Simulation summary

formula & symmetry & system & functional & remark & result \\
\hline
anatase-type ZrO2 & I41/amd & neutral Zr vacancy, 30-atom cell, O-rich & revPBE & doubtful: it includes the strain energy of another functional's geometry & formation energy 6.73 eV \\
TaNbO5 & C2/m & - & DFT-PBE & - & calculated widest gap near the Fermi level 1.850 eV; calculated gap between filled and empty levels 1.850 eV \\
WMoTeSSe2 & Pm & - & PET-OMAD-S+D3(BJ) (machine-learned potential) & - & bulk modulus 73 GPa \\
Sn2GeSSe5 & Cm & atomically thin sheet, 2-layer & r2SCAN+D3(BJ) & - & mean distance to the nearest neighbour 2.587 Å; height between the outermost atoms 9.400 Å; mean spacing of the layers 6.188 Å \\
La4Y2O9 & C2/m & (100) face, slab thickness = 13.5 Å & DFT-PBE & - & surface energy 1.26 J/m2 \\
LaIrSi3 & I4mm & (100) face, slab thickness = 8.6 Å & DFT-r2SCAN & - & density of states within about 0.2 eV of the Fermi level 0.450 states/eV per atom \\
Al2PSb & P-4m2 & substitutional tellurium impurity at the antimony site (Te_Sb), substitution level 1/8 & DFT-PBE & - & lattice constant a 4.125 Å; lattice constant c 5.890 Å; mean distance from the doped site to its 4 nearest neighbours 2.737 Å; change in volume per atom -0.309 % \\
GeSi3O8 & P2/m & neutral silicon vacancy (V_Si) (site 2 of 2), supercell size: 48 atoms, reference: pure elements & DFT-PBEsol & - & formation energy 14.33 eV \\
HfZr4CN4 & R3m & P substituting for N (site 4 of 4), 25% P & WC & - & density of states within about 0.4 eV of the Fermi level 0.323 states/eV per atom \\
In3PSb2 & P3m1 & (11-20) face, slab thickness = 8.9 Å & DFT-PBE & - & electron affinity 3.66 eV \\
Sb4S3Te3 & Cm & atomically thin sheet, 2-layer & PBE+D3(BJ) & doubtful & electron affinity 5.32 eV \\
WSeTe & Imm2 & - & rev-vdW-DF2 & - & lattice constant a 3.425 Å; lattice constant b 27.74 Å; lattice constant c 5.915 Å; density 9.230 g/cm³; mean distance to the nearest neighbour 2.609 Å; mean spacing of the layers 6.934 Å \\